compound	case	theory	remark	result
reaction Ru(CH3C(CH)C(CH2)CH3)* → Ru* + CH3C(CH)C(CH2)CH3* on Ru/Si-terminated CsCl-type RuSi(110)	-	harmonic transition-state theory on RPBE//rev-vdW-DF2	a much lower path may exist; an earlier saddle may be higher; only an estimate, as no saddle converged	log10 k_fwd (s⁻¹) at 200 °C -7.6; log10 k_fwd (s⁻¹) at 300 °C -4.1; log10 k_fwd (s⁻¹) at 400 °C -1.7; log10(k_rev/s⁻¹) at 300 °C, per site at unit coverages 7.6
polar o-phase of HfO2 (Pca2₁)	(111) film, +1% epitaxial strain	r2SCAN+rVV10	not checked against measurements	average low-frequency dielectric constant at constant strain 21.8; out-of-plane static dielectric constant at fixed strain 21.1; mean optical dielectric constant 4.73; long-axis (a) static dielectric constant, strain-clamped 19.3; κ along b (static, fixed strain) 23.9; static dielectric constant along the polar c axis at fixed strain 22.3
breaking of the B-O bond in a cluster model of B2O3, B(OH)2-OB(OH)2, on reaction with OH⁻ in the aqueous phase	microsolvated by 3 extra waters, 1 mol/L etchant, associative route	ωB97M-V/C-PCM//B3LYP-D4	this method missed its lab check	free energy of activation ΔG_act (25 °C, max. rise from reactants or any prior minimum) 47.2 kJ/mol; log10 of the pseudo-first-order Eyring rate constant per bond in s⁻¹ at 25 °C and 1 mol/L etchant 4.5
(CH3)3CNH2* → CH3C(CH2)(CH3)NH2* + H* on Ir(111)	-	rev-vdW-DF2	not checked against measurements	reaction energy at infinite separation of the adsorbed species -0.23 eV